LDA run on Cs₂AlGaC₄O₁₂ (P-1) (remark: doubtful: it includes the strain energy of another functional's geometry) finished: enthalpy of mixing ΔH_mix from the R-3 end members CsAlC₂O₆ and CsGaC₂O₆ = 1.277 meV atom⁻¹